[DFT-PBEsol] Mg2Cu3O5 (I-4m2): heat of formation = -1.34 eV per atom
[DFT-PBEsol] ordered Ga0.75Al0.25N (Amm2, orthorhombic), uniaxial strain ∥ [010]: +1%: static dielectric constant = 10.0
[PBE0] MnWO4 (P2/c, monoclinic), spin-restricted: calculated band gap = 0.00 eV
[EAM (force field)] Co2AgCu2 (R-3m): wavenumber of the lowest-lying optical phonon at the Brillouin zone centre (negative if imaginary) = 44.64 cm^-1
[DFT-PBE] Zr2Fe2AsI (R3m, rhombohedral): a-axis length = 4.221 Å, c = 20.85 Å, ρ_calc = 7.680 g/cm^3, average distance from each atom to its closest neighbor = 2.530 Å, shortest As nearest-neighbour distance = 2.577 Å, distance from As to its farthest first-shell neighbor = 2.914 Å
[DFT (r2SCAN)] alpha-Na2CO3: a-axis length = 5.218 Å, c = 6.096 Å, ρ_calc = 2.449 g/cm^3, average distance from each atom to its closest neighbor = 1.680 Å; vs experiment: a = 5.22, c = 6.75 Å (α, Na2SO4(I) type, high-temperature hexagonal phase); Na2CO3 (monoclinic, C2/m): density = 2.533 g/cm³ (293 K)
[PBE+D3(BJ)] CuCl2 (P-3m1, trigonal): ρ_calc = 3.803 g/cm^3, average distance from each atom to its closest neighbor = 2.421 Å, a-axis length = 3.494 Å, c = 5.553 Å, minimum distance from Cu to any other atom = 2.421 Å; vs experiment: CuCl2 (C2/m): density = 3386 kg/m³ (298 K)
[rev-vdW-DF2] rocksalt GeSe: Debye temperature from elastic constants = 330.7 K
[DFT-PBEsol] GeSc2SeTe3 (Imm2, orthorhombic), uniaxial strain ∥ [001]: +1.5%: a-axis length = 5.693 Å, b-axis length = 5.717 Å, c = 11.63 Å, ρ_calc = 5.478 g/cm^3, average distance from each atom to its closest neighbor = 2.803 Å, shortest Se nearest-neighbour distance = 2.682 Å
[SevenNet-l3i5 (machine-learned potential)] Al3N2Sb (P3m1, trigonal): heat of formation = -0.68 eV per atom
[DFT (LDA)] CuSbF2Br2 (P4mm, tetragonal): cell volume per atom = 18.7 Å³ per atom
[DFT-PBE] RuCoPtSi6 (P3m1, trigonal): heat of formation = -0.40 eV per atom